Computed values

formula & system & method & remark & log10 of the net rate per site in s⁻¹, ignoring competing reactions (150 °C) & log10 of the net rate per site in s⁻¹, ignoring competing reactions (250 °C) & log10 of the net rate per site in s⁻¹, ignoring competing reactions (350 °C) & log10 of the net rate per site in s⁻¹, ignoring competing reactions (450 °C) \\
\hline
amorphous Si2N2O with 1.7 NH2, 3.4 OH and 3.4 NH per nm² & reaction O-H* + Ge2H6 → O-GeH3* + GeH4, 1.18 nm² cell, gas at 10 Pa & transition-state theory on r2SCAN+rVV10 & this method missed its lab check on sticking probabilities; a lower path may exist; its edge-sharing tetrahedra may be unusually reactive; one patch of a glass that a learned potential made; the saddle may be that of another motion; the slab has a lower form; with estimated vibrations & -16.2 & -13.1 & -11.1 & -9.5 \\